Calculated properties

A neutral Te antisite on the Bi site (next to 1 Se and 5 Te) in a sheet of ordered BiSbSe₀.₅Te₂.₅ (20-atom supercell, referenced to the pure elements) was studied in r²SCAN (remark: doubtful: it includes the strain energy of another functional's geometry), where its formation enthalpy equals 1.35 eV.
The (100) facet of ordered Zr₀.₅Ti₀.₅Ge₀.₅Si₁.₅ [C2, #5] (t_film = 4.3 Å) was studied in LDA, where its calculated VBM–CBM gap equals 0.00 eV.
Al3GaP4 [P-43m] was studied in GW (G0W0 from PBE), where its calculated VBM–CBM gap equals 2.23 eV.
A neutral S interstitial in NbSnS4 [P2/m] (24-atom cell, from the pure elements) was studied in PBE+D3(BJ), where its formation enthalpy equals 0.96 eV.